Calculated properties

We ran r²SCAN+rVV10 on the etch step (*Si)3SiF + HCl(g) → (*Si)2SiClF + *SiH (HCl breaking the Si-Si back bond) on Si(111) covered by 1 ML H (one per top Si atom) (1.15 nm² cell) and found that its ΔZPE of activation from the adsorbed state is -0.06 eV, its zero-point correction to the apparent activation barrier, measured from the separated reactants is -0.02 eV, its ZPVE correction to the adsorption energy before reaction is 0.04 eV and its change in zero-point energy from the separated reactants to the product is 0.07 eV.
We ran r²SCAN+rVV10 on the reaction O-Sn(NMe2)3* + H → O-Sn(NMe2)2* + HNMe2 (ligand's removal by a hydrogen atom; following O-H* + Sn(NMe2)4 → O-Sn(NMe2)3* + HNMe2; the grafted Sn is bonded to one O of the surface) on OH-terminated α-cristobalite SiO2(101), 4.9 single SiOH/nm² (1.63 nm² cell) (remark: the surface has already gained unpaired spins) and found that its zero-point vibrational energy (ZPVE) correction to the barrier height, measured from the adsorbed state is -0.09 eV and its change in zero-point energy on adsorption, before reaction is 0.16 eV.
When the reaction AsH3(g) → AsH2* + H* (dissociative adsorption) at two bonded surface atoms (bare Ge and bare Ge) on otherwise H-covered Si(110) (1.25 nm² cell) is calculated with r²SCAN+rVV10, the zero-point vibrational energy (ZPVE) correction to the barrier height, measured from the adsorbed state is -0.10 eV, the ΔZPE of the transition state relative to the separated reactants is -0.03 eV, the change in zero-point energy on adsorption, before reaction is 0.07 eV and the zero-point correction to ΔE_rxn, from the separated reactants to the product is 0.06 eV.